First-principles data

lutetium tantalate [#88], missing O atom (v_O)
functional: HSE06
(2+/+) charge transition level above the VBM: 3.66 eV
(2+/+) charge transition level below the CBM: 2.35 eV
(+/0) charge transition level above the VBM: 4.18 eV
(+/0) charge transition level below the CBM: 1.82 eV